Experiment gives ZrZn2 (cubic, Fd-3m) a density of 7.16 g/cm³. When ZrZn2 (P63/mmc) is calculated with r2SCAN meta-GGA, the density is 7.40 g/cc, the E_coh is 3.23 eV per atom and the electronic density of states at the Fermi level N(EF) is 0.429 per eV per atom.

We ran r2SCAN meta-GGA on Sc9Mg3O2 (No. 164) and found that its density is 3.05 g/cc, its signed distance to the hull of all other phases (positive above) is 36 meV per atom, its E_coh is 4.27 eV per atom and its electronic density of states at the Fermi level N(EF) is 0.84 per eV per atom.

When NaMnTe2 (P3m1) is measured, the density is 4.068 g/cm³ (single crystal, X-ray density, single-crystal X-ray diffraction). We ran r2SCAN meta-GGA on NaMnTe2 (P-3m1) and found that its density is 5.10 g/cc, its signed distance to the hull of all other phases (positive above) is 35 meV per atom, its E_coh is 2.93 eV per atom and its electronic density of states at the Fermi level N(EF) is 0.54 per eV per atom.

When Ca3Tm12H4O12F14 (No. 164) is calculated with r2SCAN meta-GGA, the density is 7.74 g/cc and the signed distance to the hull of all other phases (positive above) is 35 meV per atom.